Computed values

reduced-density amorphous InGaZnO4 (ρ = 4.75 g cm⁻³), O atom (bonded to 1 In and 2 Ga at 1.83 to 2.22 Å), undefected host, quenched structure no. 7 / r²SCAN (remark: such values missed their lab check; a learned potential made the glass) / ¹⁷O NMR quadrupolar coupling parameter C_Q: 3.81 MHz / ηQ: 0.63